Crystal; Space group; Functional; Result
GaAs with 50% GaP, doped with 10^17.45 cm⁻³ Zn, grown at 800 °C with anion share 0.45 and 10^−1 bar of hydrogen, annealed at 550 °C; -; VASP (PBEsol with hybrid band edges); "log₁₀ of the hole density in cm⁻³ 17.40; common logarithm of the solubility per cubic centimeter 19.59; supersaturation expressed as a chemical potential difference -0.875 eV"
Si3O5Br2; I-4; DFT (r2SCAN); formation energy -2.4 eV/atom